[ωB97M-V/C-PCM//B3LYP-D4] SiH(NH2)2-H cluster (H-rich nitride or polysilazane model) with its Si-H bond oxidized by HO2⁻ in water, 3 further explicit waters, etchant at 1 mol/L, multistep oxidation (remark: this method missed its lab check; probably too high, as this functional overestimates saddles with a long O-O bond): Gibbs energy of the fourth transition state relative to the separated reactants (H-O forms, Si-H breaks, O-O breaks and H transfer, 25 °C) = 54.5 kJ/mol
[PBE0-D3(BJ)/SMD//B3LYP-D4] aqueous-phase reaction of HF2⁻ with Ge(OH)F2-GeH3 (Ge cluster model) that breaks the Ge-Ge bond, 3 further explicit waters, etchant at 1 mol/L, associative path (remark: this method missed its lab check): relative Gibbs energy of TS4 (2 H transfers, 25 °C, separated reactants taken as zero) = 123.8 kJ/mol, Gibbs free energy of the product complex relative to the separated reactants at 25 °C = 10.9 kJ/mol
[ωB97M-V/SMD//B3LYP-D4] the aqueous cleavage of the B-N bond of B(NH2)2-NHB(NH2)2 (a cluster model of boron nitride) by acid hydrolysis with H3O⁺, 3 further explicit waters, etchant at 1 mol/L, associative path (remark: this method missed its lab check; in ωB97M-V/SMD it lies below a neighboring minimum, so is no barrier from that side): G(TS4) − G(separated reactants) for H transfer at 25 °C = -23.0 kJ/mol, G(TS5) − G(separated reactants) for H transfer at 25 °C = -25.2 kJ/mol
[r²SCAN-D4/SMD//B3LYP-D4] the aqueous cleavage of the Si-O bond of Si(OH)F2-OSiH3 (a cluster model of SiO2) by acid hydrolysis with H3O⁺, 6 further explicit waters, etchant at 1 mol/L, associative path (remark: this method missed its lab check; in ωB97M-V/SMD it lies below a neighboring minimum, so is no barrier from that side; probably too high, as the hydronium must stay beside the bond): ΔG‡ of TS4 (Si–O bond scission) measured from the separated reactants at 25 °C = 50.3 kJ/mol
[PBE0-D3(BJ)/SMD//B3LYP-D4] the aqueous cleavage of the Si-O bond of SiF3-OGa(OH)2(H2O) (a cluster model of a silicate of Ga) by OH⁻, 3 further explicit waters, etchant at 1 mol/L, associative path (remark: this method missed its lab check; the vibrations don't confirm a saddle; includes the metal's uptake of water; the metal may hold too few waters; forms with a further bridge, which can be much lower, were left out): Gibbs energy ΔG of the fourth TS (silicon–oxygen bond cleavage and hydrogen transfer) relative to the separate reactants at 25 °C = -36.1 kJ/mol
[PBE0-D3(BJ)/SMD//B3LYP-D4] silicon nitride wet-etch step in which aqueous HF with HCl breaks the Si-N bond of the model cluster Si(NH2)F2-NHSiH3, 3 further explicit waters, etchant at 1 mol/L, its parts already together, associative path (remark: this method missed its lab check): Gibbs energy ΔG of the fourth TS (silicon–nitrogen bond cleavage and hydrogen transfer) relative to the separate reactants at 25 °C = -43.6 kJ/mol, Gibbs free energy of the product complex relative to the separated reactants at 25 °C = -104.4 kJ/mol
[ωB97M-V/C-PCM//B3LYP-D4] HF2⁻-mediated Si–O bond scission in the SiO2 model cluster Si(OSiH3)F2-OSiH3 in water, 6 further explicit waters, etchant at 1 mol/L, associative path (remark: this method missed its lab check): ΔG‡ of TS4 (Si–O bond scission) measured from the separated reactants at 25 °C = 13.3 kJ/mol, Gibbs free energy of the product complex relative to the separated reactants at 25 °C = -0.6 kJ/mol
[LC-ωPBE-D3(BJ)/SMD//B3LYP-D4] aqueous cleavage of the Si-Sb bond of SiF3-SbH2 (a cluster model of antimony-doped silicon) by F⁻, 3 further explicit waters, etchant at 1 mol/L, associative path (remark: this method missed its lab check): G(TS4) − G(separated reactants) for H transfer at 25 °C = 2.6 kJ/mol, Gibbs free energy of the product complex relative to the separated reactants at 25 °C = -93.8 kJ/mol
[PBE0-D3(BJ)/SMD//B3LYP-D4] Al–As bond cleavage in Al(OH)2(H2O)-AsH2 (a cluster model of AlAs) by H3PO4 in aqueous solution, 3 further explicit waters, etchant at 1 mol/L, a path on which the metal first binds the new group (remark: this method missed its lab check; in ωB97M-V/SMD it lies below a neighboring minimum, so is no barrier from that side; includes the metal's uptake of water; the metal may hold too few waters): ΔG‡ of TS4 (Al–As bond scission) measured from the separated reactants at 25 °C = -69.3 kJ/mol
[DLPNO-CCSD(T)/CBS//B3LYP-D4 plus ωB97M-V/SMD solvation] breaking of the Si–H bond in SiF3-H by aqueous NH2O⁻, 3 further explicit waters, etchant at 1 mol/L, associative path (remark: this method missed its lab check): Gibbs energy of the fourth transition state relative to the separated reactants (Si-H breaks and H transfer, 25 °C) = -24.3 kJ/mol, Gibbs free energy of the product complex relative to the separated reactants at 25 °C = -153.7 kJ/mol
[ωB97M-V/C-PCM//B3LYP-D4] HF2⁻-mediated Si–N bond scission in the SiCN model cluster SiF3-NHCH3 in water, 3 further explicit waters, etchant at 1 mol/L, associative path (remark: this method missed its lab check): ΔG‡ of TS4 (Si–N bond scission) measured from the separated reactants at 25 °C = -52.0 kJ/mol, Gibbs free energy of the product complex relative to the separated reactants at 25 °C = -105.0 kJ/mol
[ωB97M-V/SMD//B3LYP-D4] aqueous oxidation of the Si-Si bond of SiF3-SiF3 (a cluster model of silicon) by peracetic acid, 3 further explicit waters, etchant at 1 mol/L, multistep oxidation (remark: this method missed its lab check; no saddle was found, so a constrained structure stands in for it): Gibbs energy ΔG of the fourth TS (silicon–oxygen bond cleavage and hydrogen transfer) relative to the separate reactants at 25 °C = -4.5 kJ/mol
[ωB97M-V/SMD//B3LYP-D4] HF2⁻-mediated Si–Ge bond scission in the SiGe model cluster SiH2(GeH3)-GeH3 in water, 4 further explicit waters, etchant at 1 mol/L, associative path (remark: this method missed its lab check; in ωB97M-V/SMD it lies below a neighboring minimum, so is no barrier from that side): G(TS4) − G(separated reactants) for H transfer at 25 °C = 59.6 kJ/mol
[PBE0-D3(BJ)/SMD//B3LYP-D4] H3PO4 cleavage of the Si-O bond of Si(OH)3-OSi(CH3)3, a cluster model of a silylated oxide or low-k film, in water, 3 further explicit waters, etchant at 1 mol/L, associative path (remark: this method missed its lab check): G(TS4) − G(separated reactants) for H transfer at 25 °C = 71.0 kJ/mol, free energy ΔG of the fourth reaction intermediate referenced to infinitely separated reactants (adduct, 25 °C) = 73.3 kJ/mol, Gibbs free energy of the product complex relative to the separated reactants at 25 °C = 19.2 kJ/mol
[ωB97M-V/SMD//B3LYP-D4] Si–N bond cleavage in SiF3-NHCH3 (a cluster model of SiCN) by HF in aqueous solution, 3 further explicit waters, etchant at 1 mol/L, associative path (remark: this method missed its lab check): Gibbs energy of the fourth transition state relative to the separated reactants, Si-N breaks and 3 H transfers, 25 °C = -8.9 kJ/mol, Gibbs free energy of the product complex relative to the separated reactants at 25 °C = -106.9 kJ/mol
[LC-ωPBE-D3(BJ)/SMD//B3LYP-D4] aqueous cleavage of the Ge-O bond of GeF3-OSi(OH)3 (a cluster model of a silicate of Ge) by water, 3 further explicit waters, in pure water, associative path (remark: this method missed its lab check; in ωB97M-V/SMD it lies below a neighboring minimum, so is no barrier from that side): G(TS4) − G(separated reactants) for H transfer at 25 °C = -18.2 kJ/mol